Simulation summary

Q: What does isotropic Eliashberg theory in r2SCAN give for Zr6ON in P-31c?
A: The isotropic Eliashberg T_c is 0.0 K.

Task: estimate the r²SCAN result for orthorhombic NbO4Ru in Cmmm, #65.
Answer: R(58.4 nm) from TDDFT 9 %, R(30.4 nm) from TDDFT 1.74 %, 1/α at 58.4 nm (TDDFT) 7.6 nm and 1/α at 30.4 nm (TDDFT) 10.6 nm

Task: estimate the r²SCAN result for SrCu3Si2 in C2/m.
Answer: shear modulus G 43 GPa and elastic modulus (E) 112 GPa

Task: estimate the r2SCAN+rVV10 result for the (001) surface plane of orthorhombic Au2BiCa3 in Pnma, #62.
Answer: work function φ 3.39 eV

Task: estimate the r²SCAN result for tetragonal Hf2ScSn in P4/mmm, #123.
Answer: cell volume per atom 21.7 Å³ per atom

Task: estimate the r2SCAN+rVV10, from the optical spectrum result for Hf4AlSi in I422.
Answer: intraband plasma energy ħω_p 3.29 eV

Q: What does r²SCAN give for cubic NbOSc3 in Pm-3m, #221?
A: The bulk modulus B_0 is 106 GPa.

Q: What does HSE give for cubic Au3Bi4La3 in I-43d, #220?
A: The cell volume per atom is 27.8 Å³ per atom.

Q: What does derived from AMSET without the carriers' screening of phonons (r2SCAN's bands fitted to HSE06's, with spin-orbit coupling), and from the phonons' Boltzmann equation (r2SCAN) give for Ag2MgGeSe4 in I-4?
A: The n-type zT_max at 600 K with κ_lat extrapolated from 300 K is 0.67.

Q: What does phonons at Γ and the response to a field (r2SCAN+rVV10) give for cubic K2O3Sn2?
A: The ε_s (AMSET input) is 8.7 and the effective polar-optical-phonon (POP) energy is 48 meV.

Q: What does r²SCAN give for tetragonal AlSn2Zr5 in I4/mcm, #140?
A: The intermediate-to-maximum principal plasma frequency ratio is 0.60, the solar absorptivity of a planar surface is 47 %, the visible light transmittance of a film 10 nm thick is 29 %, the localised surface plasmon Q factor (−ε_1/ε_2) for 633 nm light is 0.00, the reflectance R at λ = 633 nm is 46 % and the reflectance contrast between polarisations at 633 nm is 5 points.

Q: What does r²SCAN give for Ce4Ge5Si2 in Cm?
A: The cell volume per atom is 23.0 Å³ per atom.

Q: What does r²SCAN give for tetragonal MgTe4Zn3 in I-42m, #121?
A: The r2SCAN electron-phonon coupling constant λ at a doping of 0.05 holes per atom is 0.21, the Allen–Dynes log-average phonon frequency (0.05 holes/atom, r2SCAN) is 9.2 meV, the T_c (anisotropic, r2SCAN, 0.05 holes/atom) is 0.0 K and the r2SCAN superconducting transition temperature at a doping of 0.05 holes per atom is 0.0 K.

Q: What does r²SCAN give for tetragonal silver tetrachloroaluminate in I-4, #82?
A: The theoretical density is 2.69 g/cm^3, the energy above the convex hull of competing phases is 6 meV/atom and the energy of cohesion is 3.36 eV/atom.

Q: What does TASK give for orthorhombic GaMg2N4P in Pmn21, #31?
A: The calculated VBM–CBM gap is 3.96 eV.

Q: What does r2SCAN+rVV10 give for orthorhombic dysprosium orthogallate in Pnma, #62?
A: The formation enthalpy is -3.09 eV/atom.

Task: estimate the Boltzmann equation in the hybrid HSE06 result for dolomite-type B2CaO6Sn.
Answer: relative coherence contribution to the lattice thermal conductivity at 300 K (BTE, HSE06) 2.25 %, highest-to-lowest directional ratio of lattice thermal conductivity κ_l at 300 K obtained by solving the BTE with HSE06 1.76, smallest eigenvalue of the HSE06 κ_l tensor at 300 K 7.21 W/(m·K), avg. phonon linewidth/frequency (300 K, BTE, HSE06) 1.24 % and average κ_L at 300 K (HSE06, BTE) 10.84 W/(m·K)

Task: estimate the r²SCAN result for the (10-12) surface plane of hexagonal CTeY2 in P63/mmc, #194.
Answer: E_surf 0.95 J/m²

Task: estimate the r2SCAN+rVV10 result for hexagonal FeLa6Tl2 in P-62m, #189.
Answer: maximum local magnetic moment 2.64 Bohr magnetons, μ_0M 0.00 T, absolute spin polarisation at the Fermi level 0.00 % and energy gain of the FM state over the most stable alternative spin configuration -234 meV per magnetic atom

Q: What does HSE give for tolovkite (IrSSb) in P213, #198?
A: The highest zone-centre vibrational wavenumber from HSE06, excluding the LO shift is 373 cm^-1, the Raman scattering efficiency of the strongest peak in the 150–450 cm⁻¹ range (HSE06) is 1053.1 10⁻⁹ per cm and steradian, the total Raman dS/dΩ (HSE06, non-LO modes, 150–450 cm⁻¹) is 3964.9 10⁻⁹ per cm and steradian and the area of the dominant Raman band in the 150–450 cm⁻¹ window normalised to the whole-spectrum area, from the HSE06 hybrid functional is 18 %.

Q: What does r²SCAN give for the (0001) surface of La2Co2Cl in P-6m2?
A: The work function φ is 3.29 eV.

Q: What does r²SCAN give for the (112) surface plane of tetragonal Ga3LaZn in I4mm, #107?
A: The E_surf is 0.85 J/m².

Task: estimate the r2SCAN+rVV10 result for rhombohedral Rh3Te8 in R-3, #148.
Answer: cell volume per atom 24.5 Å³ per atom

Task: estimate the anisotropic Eliashberg theory in r2SCAN result for orthorhombic GaPdSm in Pnma, #62.
Answer: Tc within anisotropic Migdal-Eliashberg theory at the r2SCAN level 1.5 K

Task: estimate the HSE result for orthorhombic Cd2S3Zn in Imm2, #44.
Answer: calculated direct band gap 2.40 eV and calculated energy gap including spin-orbit interaction 2.39 eV

Q: What does r2SCAN+rVV10 give for orthorhombic Mo5Ta6Ti in Cmmm, #65?
A: The shear modulus G is 64 GPa and the elastic modulus (E) is 175 GPa.

Task: estimate the GGA-PBEsol result for tetragonal Ru4SiTi3 in P4/mmm, #123.
Answer: intrinsic (phonon-limited) resistivity along the easy transport direction at 300 K 13.63 μΩ cm, maximum-to-minimum directional resistivity ratio 1.32, phonon contribution to the electrical resistivity at 77 K (Ziman formula) 1.24 μΩ cm, phonon-limited (1/ρ)(dρ/dT) at T = 300 K 0.405 % per K, Drude scattering time τ at 300 K 50.3 fs and unscreened plasma energy ħω_p calculated with the PBEsol functional 2.56 eV

Task: estimate the HSEsol result for monoclinic molybdenum oxytrifluoride in P21/c, #14 (remark: the magnetic order is undecided).
Answer: maximum local magnetic moment 0.39 Bohr magnetons and μ_0M 0.16 T

Task: estimate the r²SCAN result for hexagonal C3GaHf4 in P63/mmc, #194.
Answer: shear modulus G 143.9 GPa and elastic modulus (E) 342 GPa

Q: What does r²SCAN give for tetragonal CuHfPd in I4mm, #107?
A: The shear modulus G is 63 GPa and the elastic modulus (E) is 169 GPa.

Task: estimate the r²SCAN result for hexagonal MgN3Nb2 in P63/mcm, #193.
Answer: bulk modulus B_0 277 GPa

Q: What does r²SCAN give for the (021) surface plane of orthorhombic Au2HfPd in Pmmn, #59?
A: The work function φ is 4.60 eV.